{"formula": "α-aluminum(III) oxide", "case": "diffusion of interstitial Pd, path: the lowest for long-range travel, charge +2", "xc": "HSE06", "remark": "a change of spin could lower the barrier; the supercell may bias an open shell's anisotropy; not checked against measurements", "rate of change of the diffusion barrier with equibiaxial tensile strain in the (001) plane [meV/%]": -30, "lower limit over orientations of the slope of hopping barrier versus tensile strain, uniaxial loading along [100] [meV/%]": -108, "highest change in migration barrier per unit tensile strain over all orientations, uniaxial stress along [100] [meV/%]": 69}